Computed values

## PtSi (100) (Pnma) on a PbBrF (001) (P4/nmm) substrate
r2SCAN+rVV10 results
remark: this method failed a lab check: work of separation
work of separation: 0.32 J/m2